Calculated properties

| formula | system | theory | remark | result |
|---|---|---|---|---|
| reaction SiHCl3* → SiHCl2* + Cl* on Ni-terminated δ-Ni2Si(100) (axes b < a < c) precovered with 5.7 Cl per nm² | 1.05 nm² cell | RPBE//rev-vdW-DF2 | the layer rearranges into a higher form than its reference, and a lower one may exist; the barrier may be too high, as the path starts above the reactants' lowest state | activation barrier for the back reaction starting from separately adsorbed products 1.15 eV |
| fluorinated (-111) facet of m-HfO2 (θ_F = 18.3 nm⁻²) | surface Hf atom (bonded to 4 O and 4 F; 2.4 Å below the adsorbate-free surface's top heavy atom) beside reacted AlHMe2 (split into CH3Al (on F) and CH4 (with no bond to the surface)), coverage 0.76 per nm² | HSE06 ΔSCF on r2SCAN+rVV10 geometries | its lab check passed, but had no case like this; the surface is metastable, as it has a lower form; other products may be lower; less sure, as electrons probably drifted into a level that the hole pulls down; less sure for a transition metal in a compound | Hf 4f7/2 binding energy shift relative to the substrate peak -1.00 eV |